Computed values

Task: estimate the r2SCAN result for an NbOI2-type monolayer of NbOBr2 (at +2% strain along the halogen-bridged axis with the other axis held, relaxed from a polar start) (remark: the same calculation in r2SCAN+rVV10 missed its lab check).
Answer: chain-axis polar displacement of the metal ions 0.128 angstrom

Task: estimate the binary-encounter-Bethe (BEB) theory on Hartree-Fock orbitals with an ωB97M-V threshold result for gaseous Ru(C6H6)(cod) (name: (benzene)(1,5-cyclooctadiene)ruthenium) (remark: not checked against measurements).
Answer: total electron impact ionisation cross-section at 8 eV 0.475 Å², total electron impact ionisation cross-section at 10 eV 1.74 Å² and total electron impact ionisation cross-section at 12 eV 3.78 Å²

Q: What does HISS give for extra O atom at an interstitial site near the amorphous HfO2/amorphous InGa3Zn2O8 interface (in a-HfO2 0.7 Å from interface 1, bound to 1 O at charge +2, to 2 Hf + 2 Zn at charge -2, Fermi energy at the a-InGa3Zn2O8 valence-band edge, against the isolated O2 molecule) (remark: one site in one model; its depth differs with its charge; not checked against measurements)?
A: The ΔEf, charge state +1 is -1.25 eV.

Task: estimate the RPBE//rev-vdW-DF2 result for HCl adsorbed on Si-terminated TaSi2(10-12) precovered with 9.2 Cl per nm² (1.53 nm² cell) (remark: the same calculation in rev-vdW-DF2 missed its lab check on clean surfaces; the surface itself rearranges; the layer has a lower arrangement that the search missed; may include a further rebuilding of the surface; the layer is metastable).
Answer: adsorption energy E_ads (negative = bound) 0.04 eV and adsorption energy relative to that on the clean surface (positive = destabilized) 0.03 eV

Task: estimate the DD-r2SCAN result for Ni on Y's site in cubic Y2O3 [Ia-3] (on the Y site with 6 O neighbours at a mean 2.28 Å, net spin 2 μB at charge -1 and 1 μB at charge -2, in a metastable form at charge -1).
Answer: total mass-weighted distortion ΔQ (-1/-2) 7.83 amu^½ Å and largest atomic displacement between the -1 and -2 charge states 0.95 angstrom

Q: What does PBEsol on r2SCAN geometries give for an extra Rh atom in organosilicate glass (SiCOH) with CH2 as a quarter of its bridges (defect charge 0, energetically preferred site of each cell, arithmetic mean over cells) (remark: not checked against measurements; the glass is a bond-switching model)?
A: The heat of solution relative to bulk Rh is 3.76 eV and the solution energy with a gas-phase Rh atom as reference is -2.91 eV.

Task: estimate the HSE06 result for Os on Zr's site in monoclinic ZrO2 [P21/c] (charge -3, spin 1/2, about C1 symmetry, nucleus: Zr with 7 O at 2.05 to 2.36 Å, 3.65 Å from the atom with the most spin) (remark: not checked against measurements; this charge is never the stable one).
Answer: ⁹¹Zr quadrupole coupling constant CQ 29.7 MHz and electric field gradient asymmetry parameter 0.77

Task: estimate the r2SCAN on HSE06 geometries result for the (Y(Zr)–Y(Hf)) defect complex in ordered Hf0.5Zr0.5O2 [Pc] (polar orthorhombic phase, Hf and Zr in alternate (001) planes, charge -1, spin 1/2, about C1 symmetry, nucleus: Zr with 7 O at 1.98 to 2.26 Å, 3.09 Å from the atom with the most spin) (remark: this charge is never the stable one; the isotropic part lacks core polarization; in a test radical the isotropic part was over 25% off the all-electron value).
Answer: ⁹¹Zr anisotropic hyperfine coupling constant b (A∥ = a + 2b) -0.35 MHz